First-principles data

1. In8GaSn2 in Immm: DFT (r2SCAN) closest In–Ga contact distance 3.12 Å, closest In–Sn contact distance 3.13 Å
2. stage-1 CsC8: DFT (r2SCAN) rigidity modulus 70.3 GPa, elastic modulus 172 GPa, negative ratio of transverse to axial strain 0.22, crystallographic density Dx 2.99 g/cm3, hydrostatic bulk modulus 49.8 GPa, elastic anisotropy (universal index) 59
3. La6NiRu2Cl3 (lanthanum nickel ruthenium chloride) in C2/m: r2SCAN+rVV10 5d-projected electron count per La site in the occupied bands 2.0, La 5d-band center vs. EF (occupied states) -1.88 eV, 4f-projected electron count per La site in the occupied bands 0.2, La 4f-band center vs. EF (occupied states) -1.76 eV, 3d-projected electron count per Ni site in the occupied bands 8.9, Ni 3d-band center vs. EF (occupied states) -1.95 eV
4. MgTiIrGa intermetallic in F-43m: hybrid DFT (HSE06) computed minimum direct band gap 1.72 eV, bandgap calculated with spin–orbit coupling (SOC) 1.49 eV, computed spin-orbit-corrected direct band-gap energy 1.66 eV
5. Au2SbS2 in C2/m: r2SCAN+rVV10 44 component of the elastic stiffness tensor in Voigt notation 6.1 GPa, 55 component of the elastic stiffness tensor in Voigt notation 14.0 GPa, 66 component of the elastic stiffness tensor in Voigt notation 5.5 GPa, 15 component of the elastic stiffness tensor in Voigt notation -0.9 GPa, 25 component of the elastic stiffness tensor in Voigt notation -5.2 GPa, 35 component of the elastic stiffness tensor in Voigt notation -1.9 GPa
6. MnRh4Ga5 intermetallic in P4/mmm: DFT (r2SCAN) reflectivity (450 nm) 47 %, reflectivity (550 nm) 46 %, reflectivity (633 nm) 48 %, reflectivity (650 nm) 49 %
7. RbCaYBr6 in P-31c: r2SCAN+rVV10 shifted to the HSE06 gap n(E ⊥ c) at 589 nm 1.75, nc(589 nm) 1.74
8. C22H30N2O12 in P-1: r2SCAN+rVV10 24 component of the elastic stiffness tensor in Voigt notation 3.3 GPa, 25 component of the elastic stiffness tensor in Voigt notation 0.7 GPa, 26 component of the elastic stiffness tensor in Voigt notation 11.4 GPa, 34 component of the elastic stiffness tensor in Voigt notation -5.4 GPa, 35 component of the elastic stiffness tensor in Voigt notation -22.2 GPa, 36 component of the elastic stiffness tensor in Voigt notation 0.1 GPa
9. ZrNbB4 (zirconium niobium boride) in Immm: DFT (r2SCAN) bulk modulus B 268 GPa
10. K2CdFeO4 (potassium cadmium iron oxide) in I-4: r2SCAN+U E_hull 51 meV/atom, crystallographic density Dx 4.01 g/cm3
11. Ta6NbRu intermetallic in I4/mmm: DFT (r2SCAN) 11 component of the elastic stiffness tensor in Voigt notation 311 GPa, 12 component of the elastic stiffness tensor in Voigt notation 178 GPa, 13 component of the elastic stiffness tensor in Voigt notation 164 GPa, 33 component of the elastic stiffness tensor in Voigt notation 313 GPa, 44 component of the elastic stiffness tensor in Voigt notation 68.0 GPa, 66 component of the elastic stiffness tensor in Voigt notation 86.3 GPa
12. ScRu2Al intermetallic in P4/mmm: DFT (r2SCAN) optical dielectric constant (real part, 633 nm) -2.3, ε″(633 nm) 7.5